DFT results

B$_6$Cu$_9$O$_{22}$Ti$_2$ [P$\bar{1}$]; r2SCAN+U; ΔE$_f$: -1.9 eV per atom
ordered FeTe$_{0.25}$Se$_{0.75}$ [Amm2]; r2SCAN+rVV10; formation energy relative to the convex hull: 3 meV/atom; cohesive energy: 4.10 eV per atom; volumetric mass density: 5.50 g cm⁻³; formation energy with SOC: -0.306 eV per atom
CuFeZn$_2$ [P4/mmm]; r2SCAN; minimum Cu–Zn interatomic distance: 2.59 Å; Fe–Fe nearest-neighbor distance: 2.60 Å
Ge$_6$NiY$_2$ [Amm2]; r2SCAN; ρλ along the worst axis: 61.5 ×10⁻¹⁶ Ω m²
In$_6$LaRh$_4$ [I$\bar{4}$2m]; r2SCAN; ε″ (interband, 3 eV): 11; ε″ (interband, 5 eV): 7.4
CaCu$_6$Ga$_4$ [P$\bar{6}$m2]; r2SCAN; spectral width of the hyperbolic regime: 0.00 eV; average interband ε₂ between 800 and 2500 nm: 48
MnPd$_2$Pt$_5$ [I4/mmm]; r2SCAN; EFG tensor eigenvalue V$_{zz}$ for Mn: -0.52 ×10²¹ V/m²; EFG asymmetry (Mn): 0.00; magnitude of the Mn quadrupole coupling constant: 4.16 MHz; highest Mn NQR frequency: 1.25 MHz; EFG tensor eigenvalue V$_{zz}$ for Pd: 0.13 ×10²¹ V/m²; EFG asymmetry (Pd): 0.00
DyOPZn [R$\bar{3}$m]; r2SCAN; bulk modulus K: 111 GPa
Ba$_2$P$_3$Pt [P2$_1$/c]; r2SCAN+rVV10; mean Bader effective charge Q$_B$ of Ba: 1.34 e; mean Bader effective charge Q$_B$ of Pt: -0.80 e; mean Bader effective charge Q$_B$ of P: -0.62 e
AgGeIrO$_6$ [C2/c]; HSE06; computed band gap: 1.0 eV
FeIrMgRh [F$\bar{4}$3m]; r2SCAN; ε″ (interband, 3 eV): 18; ε″ (interband, 5 eV): 5.9
AgBa$_2$Pt$_2$ [Immm]; r2SCAN; EFG tensor eigenvalue V$_{zz}$ for Ba: 9.36 ×10²¹ V/m²; EFG asymmetry (Ba): 0.83; magnitude of the Ba quadrupole coupling constant: 53.4 MHz; highest Ba NQR frequency: 29.6 MHz; EFG tensor eigenvalue V$_{zz}$ for Ag: -16.7 ×10²¹ V/m²; EFG asymmetry (Ag): 0.68